{"formula": "amorphous InGaZnO4", "case": "O atom (bonded to 2 Ga and 1 Zn; 3.54 Å from the defect) at interstitial H (charge -1; as a hydroxyl; nearest metals Ga at 2.5 Å, Ga at 2.5 Å, Zn at 2.6 Å, Zn at 3.0 Å and In at 3.3 Å)", "xc": "LAK on r²SCAN geometries", "remark": "such values missed their lab check; a learned potential made the glass; it may ionize in a larger cell; metals trap two of the electrons, and in HSE06 such forms are almost never as stable as charge +1; includes a lasting rearrangement of the glass", "¹⁷O C_Q [MHz]": 5.22}
{"formula": "polar orthorhombic (Pca21) ZrO2 with Sc on 6.25% of the cation sites and compensating vacancies on 1.56% of the O sites", "case": "stress-free, one quasi-random Zr30Sc2O63 cell, uniform polarization reversal with the polar and spacer layers swapping roles", "xc": "HSE06 on r²SCAN+rVV10 geometries", "theoretical bandgap energy (at the transition state) [eV]": 5.34}
{"formula": "hydroxylated (101) face of α-cristobalite SiO2 with 4.9 OH nm⁻² present as single silanols", "case": "band of the bend of OH bonded to Si (the 2nd highest in wavenumber of 3 such; one mode per cell) at the reacting site after the step Mo(CO)6 → Mo(CO)5* + CO, 1.6 nm² cell", "xc": "GGA-PBEsol", "remark": "not checked against measurements; the product may have lower forms; rough, from few k-points", "IR band intensity per simulation cell (sum over both field directions parallel to the surface) [km/mol]": 120}
{"formula": "clean Cu(111)", "case": "ordered monolayer of the thiol C6HF5S (R-SH → RS* + ½ H2, R = pentafluorophenyl), 3.04 molecules per nm², 1 per cell", "xc": "optB88-vdW on rev-vdW-DF2 geometries", "remark": "not checked against measurements; without the metal adatoms that real thiolates bind", "average reaction energy per adsorbate (uncoated surface and gas as reference, negative = favourable) [eV]": -1.56}
{"formula": "amorphous Si3N4 surface with 4.3 NH2 nm⁻² and 4.3 NH nm⁻²", "case": "reaction N-H* + HfCp(NMe2)3 → N-Hf(C5H5)(NMe2)2* + HNMe2 (HfCp(NMe2)3 = (cyclopentadienyl)tris(dimethylamido)hafnium) at a full inhibitor layer of hexafluoroacetylacetone (enol) (bound by Hhfac + NH2* → C5HO2F6* + NH3; 1.7 per nm²), 1.16 nm² cell", "xc": "optB88-vdW//r²SCAN+rVV10", "remark": "not checked against measurements; its edge-sharing tetrahedra may be unusually reactive; one patch of a glass that a learned potential made; the separated products may be too high; the slab has a lower form", "reaction energy between isolated reactants and isolated products [eV]": 0.81}
{"formula": "non-resonant production of the S⁺/I⁻ ion pair by electron impact on gaseous SI", "xc": "PBE0-D3(BJ)//ωB97X-D3(BJ)", "remark": "not checked against measurements", "thermochemical threshold at 0 K [eV]": 9.77}
{"formula": "clean Ru(0001)", "case": "(cyclopentadienyl)tris(dimethylamido)hafnium adsorbed on a full inhibitor layer of aniline (bound by aniline → C6H6N* + ½ H2; 1.9 per nm²), less one molecule per cell,, 1.57 nm² cell", "xc": "transition-state theory on r²SCAN+rVV10", "remark": "not checked against measurements; with estimated vibrations", "Arrhenius parameter E_a of molecular desorption at 250 °C [eV]": 2.67, "log10(A_des / s⁻¹) for molecular desorption at 250 °C": 23.9, "decadic logarithm of the molecular desorption rate constant in s⁻¹ at 150 °C": -8.0, "decadic logarithm of the molecular desorption rate constant in s⁻¹ at 250 °C": -1.9, "decadic logarithm of the molecular desorption rate constant in s⁻¹ at 350 °C": 2.2}
{"formula": "gaseous SiHBr2I", "case": "name: dibromoiodosilane", "xc": "r²SCAN-D4//ωB97X-D3(BJ)", "remark": "this method's mean absolute error is over its lab check's limit", "first vertical ionization energy [eV]": 9.58}
{"formula": "H atom adsorbed on a clean rutile TiO2(110) slab", "case": "coverage 0.87 per nm²", "xc": "r²SCAN+rVV10", "remark": "not checked against measurements; a self-trapped state could be lower; the gap nearly closes, so it's sensitive to the cell and method; depends on the slab's thickness", "E_ads (negative for stable adsorption) [eV]": -2.64, "adsorption energy referenced to half a gas-phase H2 molecule [eV]": -0.30}
{"formula": "4H-SiC", "case": "defect pair of chlorine on the carbon site and a missing silicon atom, 4H polytype, charge +2, spin 3/2, on the hexagonal site of Si and the quasi-cubic site of C, about Cs symmetry, nucleus: Cl with 3 Si at 2.29 to 2.34 Å, part of the defect, 3.04 Å from the atom with the most spin", "xc": "HSE", "remark": "a state with opposed spins is lower; the ground state is unsure", "C_Q(³⁵Cl) [MHz]": 12.3, "EFG asymmetry parameter η": 0.12, "atomic spin population (Voronoi partitioning) [electrons]": 0.063, "s-orbital spin population in the atom's PAW sphere [electrons]": 0.006, "p-projected spin magnetization within the atom's PAW sphere [electrons]": 0.027, "atomic d spin population ρ_d (PAW sphere) [electrons]": 0.005}
{"formula": "interstitial oxygen near the interface between amorphous SiO2 and the underlying amorphous InGaZnO4", "case": "3.2 Å into the amorphous InGaZnO4 from interface 2, bonded to 2 In + 1 O at charge +1, bonded to 3 In + 1 Zn at charge -2", "xc": "HSE", "remark": "one site in one model; this method missed its lab check", "isotropic HFCC (17O) of the atom with the largest spin population, charge state +1 [MHz]": -54.1}
{"formula": "HF adsorbed on W(110)-(2×1)-O with 0.5 ML O in threefold hollows", "case": "coverage 0.88 per nm², intact", "xc": "r²SCAN+rVV10", "Q_Bader(adsorbate), net [e]": -0.02, "ΔΦ [eV]": -0.10}